{"compound": "Si0.9Zr0.1O1.22N0.52 on top of GaN", "method": "dielectric-dependent PBE0", "remark": "a learned potential made the glass", "calculated E_g of the dielectric [eV]": 6.693}
{"compound": "Ga0.6Ti0.4O1.03N0.44 on top of GaN", "method": "dielectric-dependent PBE0", "remark": "a learned potential made the glass", "calculated E_g of the dielectric [eV]": 3.923}
{"compound": "amorphous La0.6Al0.4O1.5 on SiGe", "method": "dielectric-dependent PBE0", "remark": "a learned potential made the glass; this method failed its lab check", "calculated E_g of the dielectric [eV]": 5.968}
{"compound": "La0.7Ga0.3O1.5 on top of GaAs", "method": "dielectric-dependent PBE0", "remark": "a learned potential made the glass; this method failed its lab check", "calculated E_g of the dielectric [eV]": 5.306}